Calculated properties

double perovskite La2MgGeO6 was studied in r2SCAN+rVV10, where its volume equals 12 Å³/atom.